## rhombohedral Ba$_{2}$SrMn$_{2}$O$_{8}$ (space group R$\bar{3}$m)
HSE06 results
net moment: 0.31 μB per atom

## monoclinic RbLiMgO$_{2}$ (space group C2/m)
HSE06 results
density: 3.539 g/cm³
mean distance to the nearest neighbour: 2.161 Å
lattice constant a: 10.89 Å
lattice constant b: 3.395 Å
lattice constant c: 8.508 Å
β of the conventional cell: 117.5 °

## alpha-tungsten diphosphide, -1.5% isotropic strain within the (100) plane
PBEsol results
density of states within about 0.2 eV of the Fermi level: 0.286 states/eV per atom
energy relative to the unstrained cell: 8.502 meV/atom
mean in-plane stress, positive in tension: -6.342 GPa

## YScCdAg (space group P4mm)
PBEsol results
resistivity times mean free path, ρλ (in the basal plane): 11.83 10⁻¹⁶ Ω m²
resistivity times mean free path, ρλ (along c): 19.26 10⁻¹⁶ Ω m²

## monoclinic ordered Ge$_{0.25}$Si$_{0.75}$ (space group Cm)
HSE06 results
volume: 20.7 Å³ per atom

## tetragonal WPd$_{3}$ (space group I4/mmm), uniaxially strained by +2% along [110]
PET-OMAD-S (machine-learned potential) results
lowest optical phonon at the zone centre (negative if imaginary): 115.3 cm⁻¹

## AgCuS (space group P63/mmc), on the lattice of NaCuS
r2SCAN results
density of states within about 0.2 eV of the Fermi level: 0.060 states/eV per atom

## cubic AgMgBi (space group F$\bar{4}$3m), at 3 GPa
PET-OMAD-S (machine-learned potential) results
lowest optical phonon at the zone centre (negative if imaginary): 129.0 cm⁻¹